Computed values

According to HSE, hexagonal HfTiB4 (P6/mmm) (2/2 SL) has a mean atomic volume of 9.1 Å³/atom.
According to HSE, tetragonal Ga2At3 (I41/amd) (remark: doubtful) has a ΔE_f of -0.47 eV atom⁻¹.
According to SG4, monoclinic In4Pb (C2/m) has a D(E) averaged from about 0.4 eV below to about 0.4 eV above E_F of 0.454 states/eV per atom.
At the N12 level, tetragonal AgCuIn2Te4 (I-42m) (+2% (001) biaxial strain) shows a mean atomic volume of 32.1 Å³/atom.
According to HSE, trigonal Cu3In3SeS5 (P31m) has a calculated band gap E_g of 0.00 eV.
According to PET-MAD-S 1.6 (machine-learned potential), tetragonal Al3P2Sb (P-4m2) has a κ_l,avg (300 K) of 26.44 W/(m K), a κ_L (⊥ c, 300 K) of 32.75 W/(m K), a c-axis lattice thermal conductivity at 300 K of 13.82 W/(m K) and an average lattice thermal conductivity of the isotopically pure crystal at 300 K of 26.69 W/(m K).
At the HSE level, Mg2CdN2 (C2/m) shows a ΔE_f of -0.30 eV atom⁻¹.
According to GGA-PBEsol, tetragonal NaLi2AgI4 (I-42m) has a θ_D from elastic constants of 98.51 K.
At the GGA-PBEsol level, rhombohedral TaNbV3Al (R3m) shows a mean atomic volume of 14.8 Å³/atom.
At the GGA-PBEsol level, tetragonal In4GaSb5 (I-4) shows a mean atomic volume of 33.3 Å³/atom.
According to GGA-PBEsol, rhombohedral Pd3Se2 (R32) has a mean atomic volume of 18.3 Å³/atom.
At the HSE level, CuInGeS4 (I-4) (+3% biaxial strain in the (100) plane, other dimensions held) shows a calculated lowest direct band-gap energy E_dir of 2.173 eV.
At the rev-vdW-DF2 level, orthorhombic Ti2S3Te (Pmn21) shows a mean atomic volume of 22.0 Å³/atom.
According to r²SCAN+D3(BJ)-ATM, trigonal KNaAsH (P3m1) has a m_e* of 0.26 mₑ.
At the GGA-PBEsol level, SrCuBiTe3 (P21/m) (remark: doubtful) shows an average electronic part of the relative permittivity of 13.34, a κ_l,avg (300 K) of 0.808 W/(m K), an average lattice thermal conductivity of the isotopically pure crystal at 300 K of 0.809 W/(m K) and a directionally averaged long-wavelength refractive index of 3.652.
At the GGA-PBEsol level, rhombohedral ZnHg6Te7 (R3m) shows a mean atomic volume of 33.6 Å³/atom.